{"compound": "AcZrSbO₆", "space_group": "P3̄1c", "method": "DFT (r2SCAN)", "distance between the nearest antimony and oxygen atoms [angstrom]": 1.99, "distance between the nearest zirconium and oxygen atoms [angstrom]": 2.10, "distance between the nearest actinium and oxygen atoms [angstrom]": 2.56}
{"compound": "BaMgAgBi₂", "space_group": "I4̄m2", "method": "r2SCAN+rVV10", "distance between the nearest silver and bismuth atoms [angstrom]": 2.93, "distance between the nearest magnesium and bismuth atoms [angstrom]": 2.93, "distance between the nearest barium and bismuth atoms [angstrom]": 3.71}
{"compound": "AuO", "space_group": "P2₁/c", "method": "r2SCAN+rVV10", "distance between the nearest gold and oxygen atoms [angstrom]": 1.97}
{"compound": "LiRuCl₆", "space_group": "C2/m", "method": "r2SCAN+rVV10", "distance between the nearest ruthenium and chlorine atoms [angstrom]": 2.28, "distance between the nearest lithium and chlorine atoms [angstrom]": 2.44}
{"compound": "Cu₃Ag₂Al₂", "space_group": "C2/m", "method": "DFT (r2SCAN)", "NN Cu–Cu separation [angstrom]": 2.45, "distance between the nearest copper and aluminum atoms [angstrom]": 2.54, "distance between the nearest copper and silver atoms [angstrom]": 2.68}
{"compound": "Ti₃Pt₄Bi₄", "space_group": "I4̄2m", "method": "DFT (r2SCAN)", "distance between the nearest titanium and platinum atoms [angstrom]": 2.60, "distance between the nearest platinum and bismuth atoms [angstrom]": 2.71}
{"compound": "ZnIn₂Sn", "space_group": "P4/mmm", "method": "DFT (r2SCAN)", "NN In–In separation [angstrom]": 3.06, "distance between the nearest zinc and tin atoms [angstrom]": 3.06}
{"compound": "NbCoB", "space_group": "P6̄2m", "method": "DFT (r2SCAN)", "distance between the nearest cobalt and boron atoms [angstrom]": 2.16, "distance between the nearest niobium and boron atoms [angstrom]": 2.41}
{"compound": "Ca₆MgIn", "space_group": "I4/mmm", "method": "DFT (r2SCAN)", "distance between the nearest calcium and indium atoms [angstrom]": 3.36, "distance between the nearest calcium and magnesium atoms [angstrom]": 3.36, "NN Ca–Ca separation [angstrom]": 3.87}
{"compound": "Ba₂Sr₃Ga₅Sn", "space_group": "P6̄m2", "method": "DFT (r2SCAN)", "NN Ga–Ga separation [angstrom]": 2.65, "distance between the nearest strontium and gallium atoms [angstrom]": 3.38, "distance between the nearest strontium and tin atoms [angstrom]": 3.38, "distance between the nearest barium and gallium atoms [angstrom]": 3.57}
{"compound": "C₆H₁₂N₂O₂S", "space_group": "P1̄", "method": "r2SCAN+rVV10", "distance between the nearest hydrogen and oxygen atoms [angstrom]": 0.98, "distance between the nearest hydrogen and nitrogen atoms [angstrom]": 1.02, "distance between the nearest carbon and hydrogen atoms [angstrom]": 1.09, "distance between the nearest carbon and nitrogen atoms [angstrom]": 1.34, "distance between the nearest carbon and oxygen atoms [angstrom]": 1.43, "distance between the nearest carbon and sulfur atoms [angstrom]": 1.70}
{"compound": "Sr3Ni2Zn4", "space_group": "C2/m", "method": "DFT (r2SCAN)", "distance between the nearest nickel and zinc atoms [angstrom]": 2.42, "distance between the nearest strontium and zinc atoms [angstrom]": 3.15}
{"compound": "HfRhPdGa", "space_group": "I4̄m2", "method": "DFT (r2SCAN)", "distance between the nearest hafnium and palladium atoms [angstrom]": 2.77, "distance between the nearest hafnium and rhodium atoms [angstrom]": 2.77, "distance between the nearest rhodium and gallium atoms [angstrom]": 2.77}
{"compound": "Sc₂HfP₃", "space_group": "C2/m", "method": "DFT (r2SCAN)", "distance between the nearest hafnium and phosphorus atoms [angstrom]": 2.63, "distance between the nearest scandium and phosphorus atoms [angstrom]": 2.64}
{"compound": "Sr6Au2N", "space_group": "P21/c", "method": "DFT (r2SCAN)", "distance between the nearest strontium and nitrogen atoms [angstrom]": 2.57, "distance between the nearest strontium and gold atoms [angstrom]": 3.15}
{"compound": "MnRu₅Al₄", "space_group": "P4/mmm", "method": "DFT (r2SCAN)", "distance between the nearest ruthenium and aluminum atoms [angstrom]": 2.56, "distance between the nearest manganese and ruthenium atoms [angstrom]": 2.57}
{"compound": "La₈Te", "space_group": "P6̄2m", "method": "DFT (r2SCAN)", "distance between the nearest lanthanum and tellurium atoms [angstrom]": 3.29, "NN La–La separation [angstrom]": 3.62}
{"compound": "LaMg₇Cu₅", "space_group": "Imm2", "method": "DFT (r2SCAN)", "NN Cu–Cu separation [angstrom]": 2.61, "distance between the nearest magnesium and copper atoms [angstrom]": 2.66, "NN Mg–Mg separation [angstrom]": 2.85, "distance between the nearest lanthanum and magnesium atoms [angstrom]": 3.13}
{"compound": "Zr3Ni4As4", "space_group": "Pm", "method": "DFT (r2SCAN)", "distance between the nearest nickel and arsenic atoms [angstrom]": 2.36, "distance between the nearest zirconium and arsenic atoms [angstrom]": 2.61}
{"compound": "Mn2Ni4Zn3", "space_group": "P-3m1", "method": "DFT (r2SCAN)", "distance between the nearest nickel and zinc atoms [angstrom]": 2.46, "distance between the nearest manganese and nickel atoms [angstrom]": 2.48}
{"compound": "ZrTi₂Pd₉", "space_group": "P4/mmm", "method": "DFT (r2SCAN)", "NN Pd–Pd separation [angstrom]": 2.75, "distance between the nearest titanium and palladium atoms [angstrom]": 2.75, "distance between the nearest zirconium and palladium atoms [angstrom]": 2.78}
{"compound": "Cu₃SiO₄", "space_group": "I4̄2m", "method": "DFT (r2SCAN)", "distance between the nearest silicon and oxygen atoms [angstrom]": 1.64, "distance between the nearest copper and oxygen atoms [angstrom]": 2.03}
{"compound": "SrRh₃C", "space_group": "Pm3̄m", "method": "DFT (r2SCAN)", "distance between the nearest rhodium and carbon atoms [angstrom]": 2.10, "distance between the nearest strontium and rhodium atoms [angstrom]": 2.98}
{"compound": "ScZr3Ni8", "space_group": "R3m", "method": "DFT (r2SCAN)", "NN Ni–Ni separation [angstrom]": 2.42, "distance between the nearest zirconium and nickel atoms [angstrom]": 2.79, "distance between the nearest scandium and nickel atoms [angstrom]": 2.81}